OFR2 gives ordered Sn0.25Ge0.75 in No. 12 a theoretical E_LUMO − E_HOMO of 0.000 eV.